Computed values

orthorhombic silicon(IV) sulfide (Ibam), +2.4% (001) biaxial strain, out-of-plane dimension fixed by r²SCAN+D4 -> hole mass (harmonic mean over directions) 1.766 m_e, energy relative to the unstrained cell 1.822 meV/atom, mean in-plane stress, positive in tension 0.442 GPa
CuAu-ordered Ga2SbAs (P-4m2), -1.6% biaxial strain in the (100) plane by optB88-vdW -> volume 26.7 Å³/atom
orthorhombic tridymite (silicon dioxide) (C2221), -1.5% uniaxial deformation along [010] by DFT-PBE -> mean electron effective mass 0.55 m_e; vs experiment: SiO2 (amorphous): electron mass 0.5 m_e (film, tunnelling effective mass, thermally grown thin oxide, Fowler-Nordheim tunnelling)
SnSi7 (R3m), -2% biaxial strain in the (0001) plane by DFT-PBE -> strain normal to the (0001) plane 0.992 %